Calculated properties

La<sub>2</sub>MnAgN in P4/mmm by r²SCAN -> maximum integrated spin magnetization within an atomic sphere 2.88 μ_B
SrFe<sub>2</sub>IrO<sub>6</sub>(O<sub>2</sub>) in P-1 by r2SCAN+U -> maximum integrated spin magnetization within an atomic sphere 3.77 μ_B
FeRu5Al6 in Immm by r²SCAN -> maximum integrated spin magnetization within an atomic sphere 2.95 μ_B
Ti<sub>3</sub>V<sub>3</sub>Ga<sub>2</sub> in Pmm2 by r²SCAN -> maximum integrated spin magnetization within an atomic sphere 1.57 μ_B